Calculated properties

[r2SCAN+rVV10 with HSE06 band edges] Ag2SnTe2S (space group Cmc21), interstitial H (remark: further charges may be stable): (−1/+1) level relative to the valence band maximum = 0.42 eV, (−1/+1) level's depth below the conduction band minimum = 0.17 eV
[PBE0] h-BN (space group P63/mmc), C on B's site next to interstitial H: (0/+2) level relative to the valence band maximum = 1.70 eV
[r2SCAN with HSE06 band edges] dirhodium trioxide (space group Pbcn), Li_{i} defect: (0/+1) level relative to the valence band maximum = 2.48 eV, (0/+1) level's depth below the conduction band minimum = 0.06 eV
[HSE] gamma-tellurium(IV) oxide, H_{i} defect: (−1/+1) level relative to the valence band maximum = 3.33 eV, (−1/+1) level's depth below the conduction band minimum = 0.92 eV
[HSE] aluminium nitride, V_{Al}–Zr_{Al}: (−2/−1) level relative to the valence band maximum = 2.42 eV, (−2/−1) level's depth below the conduction band minimum = 3.18 eV
[HSE] Cu2ZnSiTe2S2 (space group C2), Cu vacancy: (−1/0) level relative to the valence band maximum = 0.08 eV, (−1/0) level's depth below the conduction band minimum = 1.70 eV
[r2SCAN with HSE06 band edges] SnSrF6 (space group Fm-3m), Al_{Sn} defect (remark: further charges may be stable): (−1/0) level relative to the valence band maximum = 4.08 eV, (−1/0) level's depth below the conduction band minimum = 4.01 eV
[HSE] Al2GeSe (space group I-42d), Mg_{Al} defect: (0/+1) level relative to the valence band maximum = 0.34 eV, (0/+1) level's depth below the conduction band minimum = 1.47 eV, (−1/0) level relative to the valence band maximum = 0.73 eV, (−1/0) level's depth below the conduction band minimum = 1.08 eV
[r2SCAN with HSE06 band edges] Ga2GeSe (space group I-42d), Ge_{Ga} defect: (0/+1) level relative to the valence band maximum = 1.14 eV, (0/+1) level's depth below the conduction band minimum = 0.06 eV
[HSE] ScBiS3 (space group P21/m), Bi_{S} defect, crystallographic site 2e, x/a = 0.73, y/b = 0.25, z/c = 0.97: (+1/+3) level relative to the valence band maximum = 0.80 eV, (+1/+3) level's depth below the conduction band minimum = 1.01 eV, (0/+1) level relative to the valence band maximum = 0.82 eV, (0/+1) level's depth below the conduction band minimum = 0.99 eV, (−1/0) level relative to the valence band maximum = 0.85 eV, (−1/0) level's depth below the conduction band minimum = 0.97 eV
[r²SCAN] monoclinic hafnium(IV) oxide (space group P21/c), Ti_{Hf}–C_{O}: (+2/+4) level relative to the valence band maximum = 1.55 eV, (−2/+2) level relative to the valence band maximum = 2.34 eV
[HSE] TaBi3O7 (space group P-1), Ti_{Ta} defect, site 1a: 0 0 0: (−2/−1) level relative to the valence band maximum = 2.94 eV, (−2/−1) level's depth below the conduction band minimum = 0.78 eV